DFT results

PbHfS3 (space group Cmcm), wavelength: 589; HSE06 with independent particles, at 589 nm; n at 589 nm (HSE06, for ħω < direct Eg) 3.24; birefringence Δn at 589 nm from the HSE06 band structure (for a photon energy below the direct gap) 0.150